Calculated properties

According to GLLB-SC, Pb<sub>2</sub>SSe [No. 25] (remark: doubtful) has a mean electron mass of 0.19 m_e. At the r2SCAN level, wurtzite InAs [P63mc] shows a shear modulus (Hill average) of 28.32 GPa, a Young's modulus (Hill average) of 72.93 GPa, an elastic constant C11 of 98.84 GPa, an elastic constant C12 of 41.95 GPa, an elastic constant C13 of 29.63 GPa and an elastic constant C33 of 115.1 GPa. In experiments on InAs (F-43m), the shear modulus is 28 GPa and the Young's modulus is 74 GPa. According to PBEsol, Re3Fe3Pt2 [Amm2] (-3% uniaxial strain along [001]) has a longest distance from Pt to its first shell of neighbours of 2.732 Å and a mean transverse strain of 0.896 %. At the PBEsol level, the tantalum platinum germanide TaPtGe [No. 129] shows a density of states within about 0.2 eV of the Fermi level of 0.662 states/eV per atom. According to PET-OMat-S (machine-learned potential), the Ag-Ni-Cu-Al compound AgNiCu<sub>2</sub>Al<sub>4</sub> [No. 47] has a shear modulus (Hill average) of 33.38 GPa, a Young's modulus (Hill average) of 91.52 GPa, a Poisson's ratio (Hill average) of 0.371, a longitudinal speed of sound in a polycrystal of 5.184 km/s, a transverse speed of sound in a polycrystal of 2.348 km/s and an elastic Debye temperature of 328.8 K. According to B3LYP, CdHgPBr [Pmm2] has a calculated smallest direct gap of 2.162 eV. According to LDA, SnSi<sub>4</sub>C<sub>5</sub> [No. 160] (+2.4% biaxial strain in the (10-10) plane) has a calculated smallest direct gap of 2.246 eV. According to PBE+D3(BJ), Bi<sub>2</sub>SbSe<sub>3</sub> [No. 156] (+2% biaxial strain in the (0001) plane) has a strain normal to the (0001) plane of -2.270 %. According to vdW-DF-cx, CdHgTe2 [P3m1] has an energy of formation of -0.18 eV/atom. According to PBE, the gallium aluminum oxide Ga<sub>3</sub>AlO<sub>6</sub> [No. 8] (-1.5% uniaxial strain along [001]) has a longest distance from O to its first shell of neighbours of 2.091 Å and a mean transverse strain of 0.455 %. At the LDA level, the zirconium hafnium oxide Zr<sub>3</sub>HfO<sub>8</sub> [No. 166] shows a calculated band gap of 3.29 eV. At the SevenNet-l3i5 (machine-learned potential) level, tyrrellite (Co<sub>2</sub>CuSe<sub>4</sub>) shows an energy of formation of -0.33 eV/atom. At the PET-OMat-S (machine-learned potential) level, CaNa<sub>2</sub>NI [No. 123] shows an elastic constant C44 of 28.13 GPa, a Poisson's ratio (Hill average) of 0.192, a longitudinal speed of sound in a polycrystal of 4.503 km/s, a transverse speed of sound in a polycrystal of 2.781 km/s and an elastic Debye temperature of 319.4 K. At the PET-MAD-S 1.6 (machine-learned potential) level, an isolated sheet of GeBi<sub>2</sub>Te<sub>4</sub> (+6% biaxial strain in its plane) shows an energy relative to the unstrained cell of 39.28 meV/atom and a mean in-plane stress, positive in tension of 4.102 N/m. At the r2SCAN level, cesium cerium fluoride (Cs3CeF6) [#225] shows a calculated band gap of 0.96 eV. According to PBEsol, an isolated sheet of Sb<sub>6</sub>STe<sub>8</sub> has a lattice constant a of 4.191 Å, a lattice constant b of 21.83 Å, a mean distance to the nearest neighbour of 2.972 Å, a height between the outermost atoms of 7.294 Å, a shortest distance from Sb to its first shell of neighbours of 2.920 Å and a longest distance from Sb to its first shell of neighbours of 3.119 Å. At the PBEsol level, Ga2PAs [P-4m2] (-0.5% biaxial strain in the (100) plane) shows a volume of 21.2 Å³/atom. At the PET-OMat-S (machine-learned potential) level, the copper manganese antimonide CuMnSb [No. 119] (-1% uniaxial strain along [001]) shows an energy relative to the unstrained cell of 0.283 meV/atom and a uniaxial stress, positive in tension of -0.479 GPa. According to MACE-MPA-0 (machine-learned potential), the titanium tungsten carbide Ti<sub>4</sub>WC<sub>5</sub> [No. 166] has a volume of 10.2 Å³/atom. According to HSE06@PBE, a sheet of MoSe2 (-1% biaxial strain in its plane) has an ionization energy of 5.35 eV. According to PET-OMat-S (machine-learned potential), the Au-Ag compound AuAg<sub>3</sub> [No. 65] (+3% uniaxial strain along [001]) has an energy relative to the unstrained cell of 1.965 meV/atom and a uniaxial stress, positive in tension of 1.149 GPa. At the r2SCAN level, the yttrium hafnium zirconium oxide Y<sub>4</sub>HfZrO<sub>10</sub> [No. 38] shows a calculated band gap of 4.72 eV. At the PBE+D3 level, Cu<sub>2</sub>MgSr<sub>2</sub>Bi<sub>2</sub>O<sub>8</sub> [No. 139] (remark: doubtful: it includes the strain energy of another functional's geometry) shows an energy of formation of -1.59 eV/atom. According to r2SCAN, NiZrO3 [R3c] (remark: doubtful) has a mean electron mass of 5.03 m_e.